ωB97X-D3(BJ) gives the gas-phase addition W((CH3)3CN)2(N(CH3)2)2 + HCl → W((CH3)3CNH)((CH3)3CN)(N(CH3)2)2Cl a q_Hirshfeld(W) in the product of 0.66 e.

ωB97X-D3(BJ) gives the gas-phase addition pathway from WOF4 + H2S to W(OH)(SH)F4 a q_Hirshfeld(W) in the product of 0.85 e.